- amorphous InGaZnO4 (cooled at 270 K/ps), O atom (neighbours Ga at 1.92 Å (which has 4 O), Zn at 2.03 Å (4 O), Zn at 2.07 Å (3 O), In at 2.12 Å (5 O); 2.48 Å from the defect) at an O vacancy (charge 0; the missing O was bonded to 2 In and 1 Zn; nearest metals Zn at 1.7 Å, In at 1.9 Å, In at 2.4 Å, Zn at 2.9 Å and Zn at 3.1 Å): HSE06 ΔSCF on r²SCAN geometries (remark: not checked against measurements; a learned potential made the glass) ΔBE(O 1s) relative to the O mean in the defect-free film 0.55 eV